DFT results

PBE gives LiNaIn2Se4 [I-4] (remark: doubtful: it includes the strain energy of another functional's geometry) an E_f of -0.83 eV/atom.
HSE06@PBE gives ZnO (-1% [1-100] uniaxial strain) a computed lowest direct band-gap energy E_dir of 2.662 eV. Experimentally, unstrained ZnO (P63mc) has a band gap of 3.2 eV (300 K).
PBEsol gives spinel MgSc2S4 (Fd-3m input geometry) an energy relative to the I41/amd phase of 0.110 meV per atom.
PET-OMat-S (machine-learned potential) predicts that SiSn [C2/m] has a G_Hill of 34.40 GPa, an E_Hill of 84.95 GPa, a Poisson's ratio (Voigt–Reuss–Hill average) of 0.235, a Vickers hardness (empirical model) of 5.194 GPa, a longitudinal sound velocity vl (polycrystalline) of 4.743 km s⁻¹ and a polycrystalline transverse sound velocity of 2.793 km s⁻¹.
PBEsol predicts that a two-dimensional structure of FeTaSe4 (uniaxial strain εxx = +2.4%, x ∥ shortest lattice vector) has a density of states within about 0.2 eV of the Fermi energy of 0.297 states/eV per atom.
PBEsol predicts that Cd3HgS4 [P-43m] has a Poisson's ratio (Voigt–Reuss–Hill average) of 0.372, a longitudinal sound velocity vl (polycrystalline) of 3.905 km s⁻¹, a polycrystalline transverse sound velocity of 1.761 km s⁻¹ and a Debye temperature (elastic) of 202.6 K.
PBEsol+D3(BJ) gives CsGaBrF2 [Imm2] an electron effective mass m* of 0.89 m₀.
PBEsol gives AgNbP2 [R-3m] an E_f of -0.20 eV/atom.
PBE predicts that RbAlO2 [Fd-3m] (+1.5% biaxial strain in the (110) plane) (remark: doubtful) has a hole effective mass (harmonic mean over directions) of 1.545 m₀ and an E_strained − E_unstrained of 4.110 meV per atom.
PBE gives HfCd2 [P63/mmc] (+2% biaxial strain in the (0001) plane) an atomic volume of 21.7 Å³/atom.
PET-OMat-S (machine-learned potential) gives IrPd3Si4 [Pm] an incompressibility of 159 GPa.
PBE0@PBE predicts that BaSrZrHfO6 [Pmmm] (under 5 GPa pressure) has a computed lowest direct band-gap energy E_dir of 6.098 eV.